formula & symmetry & case & method & remark & result \\
\hline
niobium disilicide & P6$_2$22 & Ir replacing Si (Ir$_{Si}$), element-rich limits at μ$_i$ = μ$_i$(pure element) or where a vacancy formation energy reaches zero, other compounds neglected & r2SCAN & not checked against measurements & Ir impurity formation energy in the Nb-rich limit, referenced to bulk Ir 0.57 eV; Ir impurity formation energy in the Si-rich limit, referenced to bulk Ir 1.37 eV \\
tantalum disilicide & P6$_2$22 & B interstitial defect (B$_{i}$), B in its ground-state site, adjacent to 4 Si and 4 Ta, alpha-rhombohedral boron as the reference state & RPBE on rescaled r²SCAN geometries & not checked against measurements & solution energy E$_{sol}$ excluding zero-point energy 1.60 eV \\
ruthenium monosilicide & Pm$\bar{3}$m & Mn replacing Si (Mn$_{Si}$), element-rich limits at μ$_i$ = μ$_i$(pure element) or where a vacancy formation energy reaches zero, other compounds neglected & RPBE on r²SCAN geometries & not checked against measurements; may not be converged with the cell's size & Mn impurity formation energy in the Ru-rich limit, referenced to bulk Mn -0.07 eV; Mn impurity formation energy in the Si-rich limit, referenced to bulk Mn 0.40 eV \\
zirconium boride & P6/mmm & Sb interstitial defect (Sb$_{i}$) & RPBE on r²SCAN geometries & not checked against measurements; may not be converged with the cell's size; it pushes an atom of B off its site & heat of solution of Sb from bulk antimony 12.46 eV \\